Q: What does r²SCANh, of the electrons alone, at long wavelengths give for ordered Zr0.5Ti0.5Ta2O4N2 (P-1, #2)?
A: The refractive index is 2.592 and the birefringence is 0.142.

Q: What does r²SCAN0, of the electrons alone, at long wavelengths give for La2W3O12 (Ia-3d, #230)?
A: The refractive index is 1.594 and the birefringence is 0.000.

Q: What does HSEsol, of the electrons alone, at long wavelengths give for CuTiO3 (P-1, #2)?
A: The refractive index is 2.292 and the birefringence is 0.281.

Q: What does r²SCANh, of the electrons alone, at long wavelengths give for PbBiZrNbO7 (P4_1, #76)?
A: The refractive index is 2.284 and the birefringence is 0.048.

Q: What does PBEsol+U, on the structure from r²SCAN+U, of the electrons alone, at long wavelengths give for BiRuO4 (P2_1/c, #14)?
A: The refractive index is 4.248 and the birefringence is 0.810.

Q: What does PBEsol+U, on the structure from r²SCAN+U, of the electrons alone, at long wavelengths give for FeRh3O6 (R3, #146)?
A: The refractive index is 4.186 and the birefringence is 0.127.

Task: estimate the HSE06, on the structure from r²SCAN+U, of the electrons alone, at long wavelengths result for columbite-type MnV2O6.
Answer: refractive index 2.597 and birefringence 0.249

Task: estimate the PBEsol+U, of the electrons alone, at long wavelengths result for CrNbO4 (P2/c, #13).
Answer: refractive index 2.595 and birefringence 0.118

Q: What does HSE06, on the structure from r²SCAN+U, of the electrons alone, at long wavelengths give for MnTi2O5 (Cmcm, #63)?
A: The refractive index is 2.193 and the birefringence is 0.114.

Task: estimate the HSE06+D3, of the electrons alone, at long wavelengths result for HfSnS3 (Pnma, #62).
Answer: refractive index 2.873 and birefringence 0.159

Task: estimate the r²SCANh, of the electrons alone, at long wavelengths result for Lu2W3O12 (P-42_1m, #113).
Answer: refractive index 1.752 and birefringence 0.040

Q: What does HSE06, on the structure from r²SCAN+U, of the electrons alone, at long wavelengths give for LiFeF4 (P21/c)?
A: The refractive index is 1.544 and the birefringence is 0.026.